When oxygen interstitial near the heterointerface of an amorphous HfO$_2$ film on amorphous Al$_2$O$_3$ (3.1 Å into the amorphous HfO2 from interface 1, bonded to 2 Hf + 1 O at charge +2, bonded to 3 Hf at charge -2) is calculated with TASK (remark: one site in one model; shallow levels aren't counted; includes a wider rearrangement of the stack; the defect moves or rebonds away from this site), the equilibrium charge state for E$_F$ = E$_{VBM}$ of a-HfO$_2$ is 0.00 e and the thermodynamically stable charge state for E$_F$ at the a-HfO$_2$ CBM is -2 e.
We ran HSE on O vacancy near the amorphous HfO$_2$/amorphous SiO$_2$ interface (0.8 Å into the amorphous SiO2 from interface 1) (remark: one site in one model; shallow levels aren't counted; a nearby site is lower; a lower state of another sort isn't counted; includes a wider rearrangement of the stack) and found that its equilibrium charge state for E$_F$ = E$_{VBM}$ of a-HfO$_2$ is 2 e and its thermodynamically stable charge state for E$_F$ at the a-HfO$_2$ CBM is -2 e.